Simulation summary

Co3Ag7 (space group C2/m)
functional: EAM (force field)
G$_{Hill}$: 46.63 GPa
VRH-averaged elastic modulus E: 125.1 GPa
ν (Hill average): 0.342
speed of sound (longitudinal, polycrystalline): 4.385 km/s
polycrystalline transverse sound velocity: 2.151 km/s
elastic-constant Debye temperature T$_{D}$: 289.4 K

CrTi$_{5}$MoN$_{7}$ (space group R3m)
functional: PET-OMat-S (machine-learned potential)
G$_{Hill}$: 131.8 GPa
VRH-averaged elastic modulus E: 340.7 GPa
elastic constant C$_{11}$: 448.3 GPa
elastic constant C$_{12}$: 168.2 GPa
elastic constant C$_{13}$: 206.9 GPa
elastic constant C$_{33}$: 402.1 GPa